crystal & symmetry & system & method & remark & net magnetization [Bohr magnetons per atom] \\
\hline
FeRhPt4 & Amm2 & on the lattice of FeRhNi4 & HSE06 hybrid DFT & - & 1.04 \\
NiVF$_6$ & R-3, rhombohedral & - & HSE06 hybrid DFT & not the ground state & 0.38 \\
Cr$_2$S$_3$ & R-3c, rhombohedral & - & LC-ωPBE & - & 1.20 \\
Mn$_3$Pd$_2$PtNi$_6$ & C2/m, monoclinic & - & DFT (PBEsol) & - & 1.18 \\
Cs2CoCl6 & Fm-3m & - & r2SCAN meta-GGA & - & 0.11 \\
CoPb2I6 & C2/m & - & rVV10 & - & 0.33 \\
Sr4Mn4SnGe3 & I4mm & - & r2SCAN meta-GGA & not the ground state & 1.49 \\
SrLaFe2O6 & Fm-3m & - & DFT-LDA & - & 0.63 \\
Pt5Ni & Amm2 & - & DFT (PBEsol) & - & 0.32 \\
YCrF$_6$ & R-3, rhombohedral & under biaxial strain of -4.5% in the (0001) plane, other dimensions fixed & WC & - & 0.38 \\
HfCo2In & Fm-3m & - & DFT-LDA & - & 0.20 \\
TaNbMoNi & F-43m & on the lattice of TaNbMoRh & DFT (PBEsol) & - & 0.00 \\
FeCo$_3$B$_2$ & Fmm2, orthorhombic & - & HSEsol & - & 1.22 \\
Mn$_7$Pd & Im-3m, cubic & - & DFT-LDA & - & 3.17 \\
η-Mn$_3$N$_2$ & I4/mmm, tetragonal & - & TM & - & 0.00 \\
CsReCl$_6$ & R-3, rhombohedral & - & MS-B86bl & - & 0.25 \\